We ran PW91 on V2ZnAl in P4/mmm and found that its density of states within about 0.2 eV of the Fermi energy is 0.722 states/eV per atom. We ran LDA (VWN) on a (100)-oriented film of LaGaAl (about 13 Å thick (on the ordered crystal's own axes)) and found that its density of states within about 0.2 eV of the Fermi energy is 0.968 states/eV per atom.